First-principles data

crystal	space group	method	closest Pd–Cl contact distance [angstrom]	closest Na–Cl contact distance [angstrom]
rhombohedral Na₂PdCl₆ (disodium hexachloropalladate)	R-3	r²SCAN+rVV10	2.33	2.77